DFT results

With rev-vdW-DF2, we obtain for O2 adsorbed on Rh(111) precovered with 6.0 CO per nm² (1.01 nm² cell) a shortest adsorbate-to-substrate O–Rh bond distance of 1.97 Å and a length of the O–O bond in the adsorbed state of 1.41 Å.